First-principles data

Compound; Case; Theory; Remark; Desorption energy of the etch product [eV]
fluorine-terminated rutile SnO2(110) at 9.3 F nm⁻²; reaction SnCl* + 3 F* → Sn vacancy + SnF3Cl(g) at a top Sn atom (originally bonded to 5 O and 1 F), cell area 1.29 nm²; RPBE//r2SCAN+rVV10; "not checked against measurements; sensitive to the slab's thickness"; 2.36